{"compound": "MgTc4O8", "space_group": "R-3m, #166", "method": "SevenNet-l3i5 (machine-learned potential)", "remark": "without LO-TO splitting", "highest zone-center phonon frequency [cm⁻¹]": 808}
{"compound": "Ni2AgSn", "space_group": "Fm-3m, #225", "system": "(111) biaxial strain, ε = +1.6%", "method": "revPBE", "remark": "doubtful: it includes the strain energy of another functional's geometry", "energy relative to the unstrained cell [meV/atom]": 0.395}